crystal	system	method	remark	average net Bader charge on each adsorbate at 11.7 nm^-2 [e]	WF at 15.2 per nm² [eV]	average net Bader charge on each adsorbate at 15.2 nm^-2 [e]
layer of adsorbed NH on silicon-terminated CoSi₂ (111)	1.12 nm² surface supercell	rev-vdW-DF2	the surface itself rearranges	-1.35	4.07	-1.39